{"formula": "LaZn3", "sg": "R-3m, no. 166", "xc": "r²SCAN", "DOS at the Fermi level [per eV per atom]": 0.54}
{"formula": "ScHfZr2As4", "sg": "P2/m, no. 10", "xc": "r²SCAN", "average imaginary part of the interband relative permittivity (800–2500 nm)": 13}
{"formula": "YbNi2Si2", "sg": "I4/mmm", "xc": "r²SCAN", "largest spin magnetic moment in an atom-centered sphere [μ_B]": 0.32}
{"formula": "TlYV2O8", "sg": "I-4m2, no. 119", "xc": "r²SCAN", "closest V–O contact distance [Å]": 1.71, "closest Y–O contact distance [Å]": 2.26, "closest Tl–O contact distance [Å]": 2.27}
{"formula": "CuAu3Al2", "sg": "Imma, no. 74", "xc": "r²SCAN", "Cu 3d partial density of states at the Fermi level per eV per Cu atom": 0.074, "Au 5d partial density of states at the Fermi level per eV per Au atom": 0.065, "Al 3p partial density of states at the Fermi level per eV per Al atom": 0.25}
{"formula": "Ni8ZnSi2", "sg": "Immm, no. 71", "xc": "r²SCAN", "closest Ni–Si contact distance [Å]": 2.31, "Ni–Ni nearest-neighbor distance [Å]": 2.42, "closest Ni–Zn contact distance [Å]": 2.43}
{"formula": "KAu(SO4)2", "sg": "C2/c", "xc": "r²SCAN", "compression modulus [GPa]": 25}
{"formula": "Cu3Ag", "sg": "P4/mmm", "xc": "r²SCAN", "absorption cross section per particle volume (C_abs/V) for a small sphere immersed in water, 400 to 700 nm [μm²/μm³]": 30, "absorption cross section per particle volume (C_abs/V) for a small sphere immersed in water, 700 to 1350 nm [μm²/μm³]": 0.94}